Calculated properties

CuAl2O4 (Fd-3m), (110) surface, ending in CuAlO2 over O and, on the other side, ending in O over Al
functional: r2SCAN
surface energy γ̄ (mean of top and bottom surfaces): 1.82 J/m^2
mean tensile surface stress averaged over in-plane directions: 0.5 N/m

monoclinic Bi₃InMo₂O₁₂ (C2/c, No. 15), N at the O position (N_O), at (0.09, 0.48, 0.09), Wyckoff 8f, defect E_form minimized over allowed chemical potentials
functional: r2SCAN with HSE06 band edges
midgap formation energy: 2.70 eV